{"compound": "gaseous C(OH)", "system": "name: hydroxocarbon", "method": "G0W0@ωB97X-D3(BJ)//ωB97X-D3(BJ)", "remark": "not checked against measurements", "EB of occupied level 7 (numbered from the HOMO, degenerate levels grouped) [eV]": 22.5, "EB of occupied level 8 (numbered from the HOMO, degenerate levels grouped) [eV]": 23.0, "EB of occupied level 9 (numbered from the HOMO, degenerate levels grouped) [eV]": 35.2}
{"compound": "gaseous NbFCl", "system": "name: chlorofluoroniobium", "method": "G0W0@ωB97X-D3(BJ)//ωB97X-D3(BJ)", "remark": "not checked against measurements", "EB of occupied level 7 (numbered from the HOMO, degenerate levels grouped) [eV]": 24.5, "EB of occupied level 8 (numbered from the HOMO, degenerate levels grouped) [eV]": 35.4}